Calculated properties

Ce3Sn5 in No. 63 by DFT-r2SCAN => occupation n_5p per Sn atom 2.6, Sn 5p-band center vs. E_F (occupied states) -2.71 eV
Fe14IrGe in No. 65 by DFT-r2SCAN => occupation n_4p per Ge atom 3.3, Ge 4p-band center vs. E_F (occupied states) -4.77 eV
La2PtAgZn in No. 11 by DFT-r2SCAN => occupation n_5d per La atom 2.3, La 5d-band center vs. E_F (occupied states) -2.16 eV, occupation n_4f per La atom 0.2, La 4f-band center vs. E_F (occupied states) -2.08 eV, occupation n_5d per Pt atom 8.9, Pt 5d-band center vs. E_F (occupied states) -3.58 eV
C10H10Br2N2O3 in P-1 by r²SCAN+rVV10 => occupation n_2p per N atom 3.5, centroid of the occupied N 2p PDOS (E_VBM = 0) -5.66 eV, occupation n_4p per Br atom 5.0, centroid of the occupied Br 4p PDOS (E_VBM = 0) -3.07 eV
GeSb4S7 in No. 11 by r²SCAN+rVV10 => occupation n_4s per Ge atom 1.9, centroid of the occupied Ge 4s PDOS (E_VBM = 0) -6.27 eV, occupation n_4p per Ge atom 1.9, occupation n_5s per Sb atom 1.9, centroid of the occupied Sb 5s PDOS (E_VBM = 0) -8.28 eV, occupation n_5p per Sb atom 2.4
K2NiSb2 in No. 63 by r²SCAN+rVV10 => occupation n_5p per Sb atom 3.9, centroid of the occupied Sb 5p PDOS (E_VBM = 0) -2.53 eV
C28H32N16 in No. 2 by r²SCAN+rVV10 => occupation n_2p per C atom 2.9, centroid of the occupied C 2p PDOS (E_VBM = 0) -4.67 eV, occupation n_1s per H atom 0.7, centroid of the occupied H 1s PDOS (E_VBM = 0) -4.94 eV, occupation n_2p per N atom 3.1, centroid of the occupied N 2p PDOS (E_VBM = 0) -4.34 eV
BiRhTiO6 in No. 149 by DFT-r2SCAN => occupation n_3d per Ti atom 1.9, Ti 3d-band center vs. E_F (occupied states) -4.23 eV, occupation n_2p per O atom 4.9, O 2p-band center vs. E_F (occupied states) -3.61 eV
MnNi2P in No. 62 by DFT-r2SCAN => occupation n_3d per Mn atom 5.6, Mn 3d-band center vs. E_F (occupied states) -3.12 eV, occupation n_3d per Ni atom 8.9, Ni 3d-band center vs. E_F (occupied states) -2.41 eV, occupation n_3p per P atom 4.0, P 3p-band center vs. E_F (occupied states) -5.84 eV
Li3LaU2Se6 in C2/m by DFT-r2SCAN => occupation n_4p per Se atom 4.7, centroid of the occupied Se 4p PDOS (E_VBM = 0) -3.44 eV
SrRh3P2 in No. 12 by DFT-r2SCAN => occupation n_4d per Rh atom 8.4, Rh 4d-band center vs. E_F (occupied states) -2.81 eV, occupation n_3p per P atom 3.6, P 3p-band center vs. E_F (occupied states) -4.49 eV
Ba2PrRuO6 in No. 12 by DFT-r2SCAN => occupation n_5p per Ba atom 5.9, centroid of the occupied Ba 5p PDOS (E_VBM = 0) -11.52 eV, occupation n_5d per Pr atom 1.5, centroid of the occupied Pr 5d PDOS (E_VBM = 0) -3.04 eV, occupation n_4d per Ru atom 5.5, centroid of the occupied Ru 4d PDOS (E_VBM = 0) -4.07 eV
RbAgH2Br4 in No. 23 by r²SCAN+rVV10 => occupation n_4p per Rb atom 6.0, centroid of the occupied Rb 4p PDOS (E_VBM = 0) -9.61 eV, occupation n_4d per Ag atom 9.9, centroid of the occupied Ag 4d PDOS (E_VBM = 0) -1.94 eV, occupation n_1s per H atom 0.6, centroid of the occupied H 1s PDOS (E_VBM = 0) -5.45 eV
YSc3Ir4 in No. 123 by DFT-r2SCAN => occupation n_4d per Y atom 2.3, Y 4d-band center vs. E_F (occupied states) -3.17 eV, occupation n_3d per Sc atom 1.8, Sc 3d-band center vs. E_F (occupied states) -2.91 eV, occupation n_5d per Ir atom 8.1, Ir 5d-band center vs. E_F (occupied states) -2.94 eV
CaLa4Y3Se8 in No. 166 by r²SCAN+rVV10 => occupation n_5d per La atom 2.2, occupation n_4f per La atom 0.2, La 4f-band center vs. E_F (occupied states) -2.35 eV, occupation n_4d per Y atom 2.1, occupation n_4p per Se atom 4.6, Se 4p-band center vs. E_F (occupied states) -4.72 eV
YNiB4 in Cmmm by DFT-r2SCAN => occupation n_4d per Y atom 2.0, Y 4d-band center vs. E_F (occupied states) -4.33 eV, occupation n_3d per Ni atom 8.6, Ni 3d-band center vs. E_F (occupied states) -2.82 eV, occupation n_2p per B atom 2.5, B 2p-band center vs. E_F (occupied states) -4.63 eV
Zr2PtGa3 in Fmmm by DFT-r2SCAN => occupation n_4p per Ga atom 2.3, Ga 4p-band center vs. E_F (occupied states) -3.62 eV
Sn2TeSe3 in Pmn21 by r²SCAN+rVV10 => occupation n_5s per Sn atom 1.3, Sn 5s-band center vs. E_F (occupied states) -7.79 eV, occupation n_5p per Sn atom 2.1, occupation n_5s per Te atom 1.8, Te 5s-band center vs. E_F (occupied states) -10.64 eV, occupation n_5p per Te atom 4.2
K2TlF5 in No. 62 by DFT-r2SCAN => occupation n_2p per F atom 5.7, centroid of the occupied F 2p PDOS (E_VBM = 0) -0.91 eV
RbMn(CO3)2 in No. 2 by r²SCAN+U => occupation n_4p per Rb atom 6.0, centroid of the occupied Rb 4p PDOS (E_VBM = 0) -8.98 eV, occupation n_3d per Mn atom 4.9, centroid of the occupied Mn 3d PDOS (E_VBM = 0) -3.49 eV, occupation n_2p per C atom 1.4, centroid of the occupied C 2p PDOS (E_VBM = 0) -6.48 eV
Rb2CrO3 in No. 15 by r²SCAN+U => occupation n_4p per Rb atom 5.9, centroid of the occupied Rb 4p PDOS (E_VBM = 0) -11.42 eV, occupation n_3d per Cr atom 4.0, centroid of the occupied Cr 3d PDOS (E_VBM = 0) -3.47 eV, occupation n_2p per O atom 5.0, centroid of the occupied O 2p PDOS (E_VBM = 0) -3.41 eV
CoHfTe2 in Cmce by r²SCAN+rVV10 => occupation n_3d per Co atom 7.9, Co 3d-band center vs. E_F (occupied states) -2.05 eV, occupation n_5d per Hf atom 3.2, Hf 5d-band center vs. E_F (occupied states) -2.95 eV, occupation n_5s per Te atom 1.8, Te 5s-band center vs. E_F (occupied states) -11.73 eV
Tl2AgUS4 in No. 10 by r²SCAN+rVV10 => occupation n_5f per U atom 2.8, centroid of the occupied U 5f PDOS (E_VBM = 0) -1.33 eV, occupation n_3p per S atom 4.5, centroid of the occupied S 3p PDOS (E_VBM = 0) -2.88 eV
Cu2MnSe4 in Imma by DFT-r2SCAN => occupation n_3d per Cu atom 9.6, Cu 3d-band center vs. E_F (occupied states) -2.83 eV, occupation n_3d per Mn atom 5.3, Mn 3d-band center vs. E_F (occupied states) -3.46 eV, occupation n_4p per Se atom 4.6, Se 4p-band center vs. E_F (occupied states) -3.32 eV